{"formula": "Fe2AgGa3", "sg": "P4/mmm", "case": "no spin", "xc": "PBEsol", "lattice parameter along the a axis [angstrom]": 2.835, "cell length c [angstrom]": 9.783, "theoretical density [g/cm3]": 9.053, "⟨dNN⟩ [angstrom]": 2.512}
{"formula": "Sr3ZnO4", "sg": "Pm-3m", "xc": "PBEsol", "theoretical density [g/cm3]": 5.271, "⟨dNN⟩ [angstrom]": 2.490, "lattice parameter along the a axis [angstrom]": 4.981, "⟨dNN⟩ (Zn site, 6-fold coordination) [angstrom]": 2.490}
{"formula": "AlSH", "sg": "P-6m2", "xc": "r2SCAN", "volume per atom [A^3/atom]": 11.0}
{"formula": "CuAgIrBr6", "sg": "R3", "case": "+2.4% equibiaxial strain in (0001), other strain components zero", "xc": "LDA", "remark": "doubtful: the smearing may have much effect on the result", "total magnetic moment per atom [μB/atom]": 0.07}